Computed values

- Ca3Ni7Si2 (space group R-3m): DFT (r2SCAN) energy of formation -0.4 eV per atom
- Zn6GeO8 (space group Fm-3m): DFT (PBEsol) theoretical band gap 1.2 eV
- AgFeS2O8 (space group C2/m): hybrid DFT (HSE06) (remark: not the ground state) theoretical widest gap near the Fermi level 2.414 eV, theoretical gap between filled and empty levels 2.414 eV, largest spin moment on one atom 4.215 μB
- Zn2CdTe3(100) (space group Cmc21), film 13.1 angstroms in thickness: HISS ionization potential 6.1 eV
- Ta3Mo(101) (space group P4/nmm), film 9.4 angstroms in thickness: HSE12s density of states within about 0.2 eV of the Fermi level 0.765 states/eV per atom
- Na5HCl4(11-20) (space group R-3m), film 7.8 angstroms in thickness: DFT (r2SCAN) electron affinity 1.2 eV
- Li2HfCl6 (space group R-3): HSE06+D3 theoretical smallest direct gap 5.698 eV
- CrRh5(010) (space group Cmmm), film 5.6 angstroms in thickness: DFT (PBEsol) density of states within about 0.2 eV of the Fermi level 1.254 states/eV per atom, spin polarisation near the Fermi level 23.77 %, largest spin moment on one atom 1.024 μB
- MgHgCd2S4 (space group Cm): hybrid DFT (HSE06) theoretical band gap 1.8 eV
- Ti2NbAl9 (space group C2/m), Ge substituting for Al (site 2 of 5), 1 in 27: SCAN (remark: doubtful: it includes the strain energy of another functional's geometry) substitution energy -0.1 eV
- RhPtNiAl3(110) (space group P4mm), film 6.2 angstroms in thickness: DFT (PBEsol) density of states within about 0.2 eV of the Fermi level 0.473 states/eV per atom
- YNiF5 (space group C2/c): r2SCAN-L (remark: not the ground state) net moment 0.3 μB per atom
- MoMnNi14 (space group P4/mmm), neutral Mn-on-Ni antisite (site 2 of 5), 32-atom cell: DFT (PBEsol) density of states within about 0.4 eV of the Fermi level 1.414 states/eV per atom, spin polarisation near the Fermi level -7.99 %, net spin moment of the cell 15.77 μB, largest spin moment on one atom 3.219 μB
- RbICl(100) (space group P-1), film 4.6 angstroms in thickness: r2SCAN+D3(BJ)-ATM surface energy 0.2 J/m²
- BaNpP2O8 (space group C2/c), neutral vacancy on the Np sublattice, periodic cell with 48 atoms: hybrid DFT (HSE06) (remark: doubtful) theoretical widest gap near the Fermi level 1.381 eV
- Ti2TaRuAl4 (space group Pmm2), neutral vacancy on the Al sublattice (site 1 of 4), relative to the pure elements, supercell of 32 atoms: PET-OMAD-S (machine-learned potential) defect formation energy 2.5 eV
- Ir3PtGa4 (space group P4/mmm), Zn substituting for Ga (14-fold site), 1 in 16: N12 (remark: doubtful: it includes the strain energy of another functional's geometry) substitution energy 0.4 eV
- MnGaGe (space group P4/nmm), substitutional Bi impurity at the Ge site, 1/8 substitution: DFT (r2SCAN) density of states within about 0.4 eV of the Fermi level 0.445 states/eV per atom, spin polarisation near the Fermi level -26.65 %, net spin moment of the cell 25.94 μB, largest spin moment on one atom 3.383 μB
- BaTa2Se2S4 (space group Cm): DFT (LDA) (remark: doubtful: it includes the strain energy of another functional's geometry) energy of mixing from BaTa2S6 and BaTa2Se6 in the C2/m structure -13.44 meV/atom
- Na2TiTeO6 (space group R3), neutral vacancy on the Te sublattice, periodic cell with 40 atoms: DFT (r2SCAN) mean outward shift of the defect site's first shell of neighbours 0.185 Å, largest shift of a host atom 0.318 Å
- Zr10FeSb5 (space group C2), substitutional Ti impurity at the Zr site (6-fold site), 1/20 substitution: DFT (r2SCAN) density of states within about 0.4 eV of the Fermi level 0.714 states/eV per atom, spin polarisation near the Fermi level -3.30 %, net spin moment of the cell 5.41 μB, largest spin moment on one atom 2.596 μB
- LaZrSbO6 (space group P312), N substituting for O, 5.56% N: DFT (PBEsol) net spin moment of the cell 1 μB, largest spin moment on one atom 0.669 μB
- Ga8P2As5Sb (space group Pm), substitutional Si impurity at the Ga site (site 5 of 8), 1/16 substitution: BEEF-vdW (remark: doubtful: it includes the strain energy of another functional's geometry) substitution energy 1.2 eV
- NiAgAl2 (space group P4/mmm): DFT (PBEsol) elastic constant C13 118.7 GPa, elastic constant C33 141.8 GPa, elastic constant C44 76.88 GPa, Poisson's ratio (Hill average) 0.328, longitudinal speed of sound in a polycrystal 5.535 km/s, transverse speed of sound in a polycrystal 2.800 km/s
- Mn2IrN (space group P-6m2), substitutional Zn impurity at the Mn site, 1/18 substitution: DFT (r2SCAN) (remark: doubtful: the cells may be in different spin or electronic states, so their differences needn't come from the stated change) density of states within about 0.4 eV of the Fermi level 0.534 states/eV per atom, net spin moment of the cell 30.25 μB
- KTlS(100) (space group P21/m), film 11.1 angstroms in thickness: DFT (PBEsol) ionization potential 3.4 eV
- ScGe2TaO8 (space group I-4m2), substitutional Cl impurity at the O site (site 1 of 2), 1/32 substitution: DFT (r2SCAN) substitution energy 4.5 eV
- orthorhombic SiAs2 (space group Pbam), sheet, 3 layers: rVV10 electron affinity 4.1 eV
- Cd2OSe (space group Cmc21), (100) surface, 3.7 Å film: DFT (LDA) ionization potential 6.0 eV
- Ni2SnSb(11-20) (space group P-6m2), film 9.8 angstroms in thickness: HSE12s density of states within about 0.2 eV of the Fermi level 0.476 states/eV per atom
- MgHf4N5, (001) film, about 9 Å thick ({100} on the underlying cubic axes): DFT (PBEsol) density of states within about 0.2 eV of the Fermi level 0.169 states/eV per atom
- SnSi4CGe4 (space group I-4m2), substitutional B impurity at the C site, 1/5 substitution: hybrid DFT (HSE06) substitution energy -1.3 eV